formula  space group  functional  remark  bulk elastic modulus [GPa]
Zn-Pd-Ni compound Zn2PdNi  P4/mmm, No. 123  PET-OMat-S (machine-learned potential)  -  142
Hf-Au-Zn compound HfAu2Zn  P4/mmm, No. 123  DFT (PBEsol)  -  147
cesium rubidium gallium fluoride Cs2RbGaF6  C2/m, No. 12  r2SCAN meta-GGA  -  39
beryllium mercury zinc telluride BeHgZn2Te4  P-4m2, No. 115  DFT (PBEsol)  -  50
Sc2Sn2O7  C2/m  DFT (PBEsol)  -  117
Pt-Ag-Cu compound PtAgCu  P3m1, No. 156  EAM (force field)  -  147
Cd4 Hg2 S1 Se4 Te1  Cm, No. 8  Stillinger-Weber (force field)  -  52
Mn5Ga  Cmmm  MACE-MPA-0 (machine-learned potential)  doubtful: it relaxed to a cell whose proportions differ from the given one's by over 8%  160